DFT results

transition-state theory on RPBE with r²SCAN+rVV10's prefactor predicts that a single adatom of Co on Cu(111) with one quarter of its top-layer sites taken by Ag (remark: not checked against measurements; the added element's arrangement is assumed) has a surface-diffusion hop rate per path, lowest-barrier direction, 25 °C of 200000 s⁻¹, a surface-diffusion hop rate per path, lowest-barrier direction, 100 °C of 6e+06 s⁻¹, a surface-diffusion hop rate per path, lowest-barrier direction, 250 °C of 2.9e+08 s⁻¹ and a surface-diffusion hop rate per path, lowest-barrier direction, 400 °C of 2.4e+09 s⁻¹.